Simulation summary

Q: What does BEEF-vdW give for MoW₄Ta₂ (space group R3̄m, #166) (+0.8% axial strain in the [0001] direction)?
A: The near-Fermi-level density of states (DOS, window half-width ≈ 0.2 eV) is 0.392 states/eV per atom, the E(ε) − E(0) is 0.819 meV/atom and the σ (uniaxial, tension positive) is 2.005 GPa.

Q: What does r2SCAN-L give for ZnCoHf₂Ge₂ (space group P3m1, #156)?
A: The near-Fermi-level density of states (DOS, window half-width ≈ 0.2 eV) is 0.557 states/eV per atom.

Task: estimate the TASK result for CSi₂ (space group I4̄m2, #119).
Answer: near-Fermi-level density of states (DOS, window half-width ≈ 0.2 eV) 0.083 states/eV per atom

Q: What does HSE06 hybrid DFT give for PdNi (space group R3̄m, #166)?
A: The near-Fermi-level density of states (DOS, window half-width ≈ 0.2 eV) is 0.488 states/eV per atom, the electron spin polarization in an energy window around EF is -54.91 % and the largest single-site spin moment (m_max) is 1.249 μB.

Task: estimate the r2SCAN meta-GGA result for Mo₂ZrSiC₄ (space group P3m1, #156) ((101̄0) biaxial strain, ε∥ = +1%, ε⊥ = 0).
Answer: near-Fermi-level density of states (DOS, window half-width ≈ 0.2 eV) 0.330 states/eV per atom, E(ε) − E(0) 3.363 meV/atom and average in-plane stress (σxx + σyy)/2 (tensile > 0) 4.105 GPa

Task: estimate the r2SCAN meta-GGA result for SrLa2Se3 (space group P-3m1).
Answer: near-Fermi-level density of states (DOS, window half-width ≈ 0.2 eV) 0.413 states/eV per atom, direction-averaged Drude plasma frequency 2.785 eV, intraband plasma frequency ωp (E ∥ ab) 3.273 eV, unscreened plasma frequency along c 1.358 eV, direction-averaged ρλ 31.41 10⁻¹⁶ Ω m² and ρ0λ along c 108.3 10⁻¹⁶ Ω m²

Q: What does HSE06 hybrid DFT give for MoSnSSe3 (space group P3m1)?
A: The near-Fermi-level density of states (DOS, window half-width ≈ 0.2 eV) is 0.223 states/eV per atom.

Task: estimate the r2SCAN+D3(BJ)-ATM result for Li₂ZrY (space group Fm3̄m, #225) (using the YZrZn₂ cell parameters).
Answer: near-Fermi-level density of states (DOS, window half-width ≈ 0.2 eV) 1.180 states/eV per atom